Simulation summary

Compound & Space group & Case & Theory & Volume [Å3/atom] \\
\hline
CeTh₆HfO₁₆ & C2, #5 & treated as non-magnetic & r2SCAN & 14.1 \\
Na₆SrCaBi₂O₁₀ & C2, #5 & - & r²SCAN+rVV10 & 13.2 \\
Ta2Ni2Pt & I4/mmm & - & r2SCAN & 14.5 \\
Bi4Ge5BO17F & P1 & - & r²SCANh & 14.3 \\
LuScTi₄Ni₈Pd₁₀ & P4/mmm, #123 & - & r2SCAN & 13.7 \\
Heusler HoPd₂Pb & - & - & r2SCAN & 19.7 \\
Sr₂La₃Ge₃ & P6₃/mcm, #193 & - & r²SCAN+rVV10 & 31.1 \\
wurtzstannite copper zinc germanium sulfide & - & - & r2SCAN & 18.5 \\
Mg₃Hg₂Be₅F₂₀ & I4₁/amd, #141 & - & r2SCAN & 10.9 \\
Cu₁₅BeB₁₆PSe₃₁ & P1, #1 & - & r²SCANh & 16.7 \\
Cu₃WAsSe₃ & P2, #3 & treated as non-magnetic & r2SCAN & 21.9 \\
Rh₅Cd₂SiB₂ & P4/mbm, #127 & - & r2SCAN & 12.9 \\